We ran r²SCAN on Mo migration by the vacancy mechanism in Nb [Im-3m] (on Nb's site, paired with a vacancy of Nb) and found that its q_Bader(Mo) at the transition state is -0.54 e, its local magnetic moment on Mo in the transition state is 0.0 μB, its transition-state relaxation volume is -10.2 Å3 and its nearest molybdenum-niobium distance at the transition state is 2.76 Å.
When a Mo atom (in F6Mo; bonded to 6 F, and to O of the surface) of reacted MoF6 (turned into F6MoO (with O from the slab, on In and Zn)) on non-crystalline InGaZnO4 carrying 6.9 OH per nm² of surface (coverage 0.86 per nm²) is calculated with r2SCAN on r2SCAN+rVV10 geometries (remark: one small patch, and a learned potential made the glass; the surface is metastable, as it has a lower form; other products may be lower; less sure, as electrons probably drifted into a level that the hole pulls down), the final-state Bader charge of Mo, including the core-hole charge is 2.68 e and the core-hole-induced increase in the adsorbate's Bader electron count (overestimates CT) is 0.80.
We ran r2SCAN on r2SCAN+rVV10 geometries on a Mo atom (in ClMoO2; bonded to 2 O and Cl, and to O of the surface) of reacted MoO2Cl2 (split into ClMoO2 (on Hf and O) and Cl (on Hf)) on amorphous HfO2 with 6.7 F atoms/nm² (coverage 0.84 per nm²) (remark: one small patch, and a learned potential made the glass; the surface is metastable, as it has a lower form; other products may be lower) and found that its Q_Bader of Mo (ground state) is 2.58 e.
When Mo_i in amorphous Ru70Ta30 (relaxed from the largest voids, mean over sites) is calculated with r²SCAN (remark: a learned potential made the glass), the Bader partial charge of molybdenum at the transition state of the lowest-activation-energy hop is 0.55 e, the volume assigned to molybdenum by Bader partitioning at the transition state of the lowest-activation-energy hop is 14.3 Å3, the local moment on the Mo atom at the top of the lowest migration barrier is 0.0 μB and the Mo nearest-neighbor distance in the transition state of the easiest hop is 2.41 Å.
We ran r2SCAN on r2SCAN+rVV10 geometries on a surface Mo atom (bonded to O and 10 Mo, and to N of the adsorbate; 1.1 Å below the adsorbate-free surface's top heavy atom) beside intact adsorbed imidazole on Mo(110), with half a layer of O in threefold hollows (2×1) (coverage 0.89 per nm²) (remark: at best metastable, as a reacted form is lower) and found that its Q_Bader of Mo (ground state) is 0.47 e and its final-state Bader charge of Mo, including the core-hole charge is 0.03 e.
When one Mo atom on free-standing monolayer 1H-WSe2 with one W vacancy (where it lands from below) is calculated with r2SCAN+rVV10, the Mo Bader charge is 0.98 e, the Hirshfeld atomic spin moment, Mo is 2.40 μB, the total magnetic moment is 0 μB and the nearest-neighbor Mo–Se distance is 2.37 Å.
When Mo_i in amorphous HfSiO4 (charge +2, mean over cells' lowest sites) is calculated with r²SCAN (remark: a learned potential made the glass), the Mo Bader charge is 1.47 e and the total magnetic moment is 4 μB.
When an interstitial Mo in fluorinated silica glass (SiOF) containing 7% F (charge 0, mean over cells' lowest sites) is calculated with r²SCAN (remark: the glass is a bond-switching model), the Mo Bader charge is 1.06 e and the total magnetic moment is 4 μB.
We ran r2SCAN on r2SCAN+rVV10 geometries on a Mo atom (in Cl2MoO; bonded to O and 2 Cl, and to Si of the surface) of reacted MoOCl4 (split into Cl2MoO (on Si) and 2 × Cl (on Si)) on clean Si(100)-p(2×2) with buckled dimers (coverage 0.85 per nm²) (remark: other products may be lower) and found that its Q_Bader of Mo (ground state) is 1.22 e.
When Mo_Ti in Ru1 Ti1 [Pm-3m] is calculated with r²SCAN, the net Bader charge of molybdenum is 0.57 e, the magnetic moment on the Mo atom is 0.0 μB, the relaxation volume is 0.3 Å3, the shortest Mo-Ru interatomic distance is 2.66 Å and the shortest Mo-Ti interatomic distance is 3.07 Å.
We ran r2SCAN on r2SCAN+rVV10 geometries on a Mo atom (bonded to 5 Cl, and to 2 Si of the surface) of intact adsorbed MoCl5 on bare NiSi(010), in the setting Pnma, whose b is the shortest axis (coverage 0.89 per nm²) (remark: the thin slab distorts; the surface is metastable, as it has a lower form; partly dissociated, with a bond stretched by over 18%; at best metastable, as a reacted form is lower) and found that its Q_Bader of Mo (ground state) is 1.35 e, its final-state Bader charge of Mo, including the core-hole charge is 0.92 e, its ground-state local spin moment of Mo is 1.66 μB, its local spin moment of Mo in the presence of the core hole is 0.70 μB and its core-hole-induced increase in the adsorbate's Bader electron count (overestimates CT) is 1.24.
When a Mo atom (bonded to 2 O and 2 Cl, and to Ru of the surface) of intact adsorbed MoO2Cl2 on clean Ru(0001) (coverage 0.99 per nm²) is calculated with r2SCAN on r2SCAN+rVV10 geometries (remark: partly dissociated, with a bond stretched by over 18%; at best metastable, as a reacted form is lower), the Q_Bader of Mo (ground state) is 1.73 e, the final-state Bader charge of Mo, including the core-hole charge is 1.32 e and the core-hole-induced increase in the adsorbate's Bader electron count (overestimates CT) is 1.16.
When Mo_i in amorphous Zr2Al2O7 (charge 0, mean over cells) is calculated with r²SCAN (remark: a learned potential made the glass), the q_Bader(Mo) at the migration saddle is 0.79 e, the saddle-point net spin moment for migration is 0 μB, the first-neighbor distance of Mo at the saddle point for migration is 1.94 Å and the host strain energy at the saddle point of the hop is 4.30 eV.
When a Mo atom (in ClMoO2; bonded to 2 O and Cl, and to W of the surface) of the adsorbed product of the step MoO2Cl2 → MoO2Cl* + Cl* on clean W(110) (coverage 0.88 per nm²) is calculated with r2SCAN on r2SCAN+rVV10 geometries (remark: the product may have lower forms), the Q_Bader of Mo (ground state) is 1.30 e, the final-state Bader charge of Mo, including the core-hole charge is 0.89 e and the core-hole-induced increase in the adsorbate's Bader electron count (overestimates CT) is 1.24.
We ran r2SCAN+rVV10 on one Mo atom on free-standing graphene with a 21.8° tilt boundary of pentagons and heptagons (where it lands) and found that its Mo Bader charge is 0.55 e and its nearest-neighbor Mo–C distance is 2.28 Å.
We ran r²SCAN on Mo substituting for Cu at the unstable stacking fault for 1/2[1-10] slip on (110) in Cu [Fm-3m] and found that its molybdenum Bader net charge at the nearest site to the fault plane is 0.60 e, its nearest-neighbor distance of Mo on the site nearest the fault plane is 2.413 Å, its net atomic charge of Mo from Bader analysis, far from the fault is 0.56 e, its dNN(Mo) far from the fault is 2.564 Å and its ΔV_rel at a site remote from the fault plane is 5.5 Å3.
We ran r2SCAN on r2SCAN+rVV10 geometries on a Mo atom (in Cl4Mo; bonded to 4 Cl, and to 3 O of the surface) of the adsorbed product of the step MoCl5 → MoCl4* + Cl* on bare α-Al2O3(0001) (coverage 0.73 per nm²) (remark: the product may have lower forms; less sure, as electrons probably drifted into a level that the hole pulls down) and found that its final-state Bader charge of Mo, including the core-hole charge is 1.88 e, its local spin moment of Mo in the presence of the core hole is 0.83 μB and its core-hole-induced increase in the adsorbate's Bader electron count (overestimates CT) is 0.64.
When Mo_Al in Al1 Ni1 [Pm-3m] is calculated with r²SCAN, the net Bader charge of molybdenum is 0.45 e, the magnetic moment on the Mo atom is 0.0 μB, the relaxation volume is 4.8 Å3, the shortest Mo-Ni interatomic distance is 2.49 Å and the shortest Mo-Al interatomic distance is 2.88 Å.
We ran r²SCAN on Mo_i diffusion in N1 Nb2 [P-31m] and found that its Bader charge of Mo in the lowest-energy configuration is -0.96 e, its Mo magnetic moment in the lowest-energy configuration is 0.0 μB, its ground-state relaxation volume is 19.9 Å3 and its shortest Mo-Nb distance in the lowest-energy state is 2.21 Å.
When a Mo atom (in C5MoO5; bonded to 5 C, and to 3 Al of the surface) of the adsorbed product of the step Mo(CO)6 → Mo(CO)5* + CO* on bare Al(111) (coverage 0.91 per nm²) is calculated with r2SCAN on r2SCAN+rVV10 geometries (remark: the product may have lower forms), the Q_Bader of Mo (ground state) is 1.08 e, the final-state Bader charge of Mo, including the core-hole charge is 0.72 e and the core-hole-induced increase in the adsorbate's Bader electron count (overestimates CT) is 0.89.
When the O_S-O_S associate in 2H-MoS2 (2H polytype, at the measured lattice, charge 0) is calculated with r²SCAN, the average net Bader charge of 3 molybdenum atoms at a distance of 1.7 Å from the defect centre is 1.51 e, the average net Bader charge of 11 sulfur atoms at a distance of 3.5 Å from the defect centre is -0.63 e, the Q_Mo (Bader, single atom at r = 3.6 Å from the defect centre) is 1.25 e and the average net Bader charge of 4 sulfur atoms at a distance of 5.7 Å from the defect centre is -0.63 e.
We ran r2SCAN on r2SCAN+rVV10 geometries on a Mo atom (bonded to H and 5 Cl, and to Ti of the surface) of intact adsorbed MoCl5 on TiN(111) with a complete O monolayer at the would-be N positions and 1/3 ML of H bound to O (coverage 1.08 per nm²) (remark: an idealized termination; may be in another magnetic state; a bond of the surface opens) and found that its Q_Bader of Mo (ground state) is 1.79 e, its final-state Bader charge of Mo, including the core-hole charge is 1.49 e, its ground-state local spin moment of Mo is 0.04 μB, its local spin moment of Mo in the presence of the core hole is 2.26 μB and its core-hole-induced increase in the adsorbate's Bader electron count (overestimates CT) is 1.04.
We ran r²SCAN on Mo_i in amorphous W50Si20N30 (relaxed from the largest voids, mean over sites) (remark: a learned potential made the glass) and found that its Bader partial charge of molybdenum at the transition state of the lowest-activation-energy hop is 0.63 e, its volume assigned to molybdenum by Bader partitioning at the transition state of the lowest-activation-energy hop is 14.5 Å3, its local moment on the Mo atom at the top of the lowest migration barrier is 0.0 μB and its Mo nearest-neighbor distance in the transition state of the easiest hop is 2.08 Å.
We ran r²SCAN on an extra Mo atom in amorphous Ga2O3 (charge +4, mean over cells) (remark: a learned potential made the glass; a saddle is unconfirmed) and found that its q_Bader(Mo) at the migration saddle is 2.23 e, its saddle-point net spin moment for migration is 2 μB, its first-neighbor distance of Mo at the saddle point for migration is 1.85 Å and its host strain energy at the saddle point of the hop is 10.93 eV.